compound, system, theory, remark, energy change on moving the solute from a substitutional site in bulk Cu to the segregation site [eV]
"grain-boundary Si in fcc Cu (Σ7 twist, (111) plane)", "solute at the Cu site with the most free volume, 1 atom per 1.16 nm²", DFT-r2SCAN, this method missed its lab check, -0.07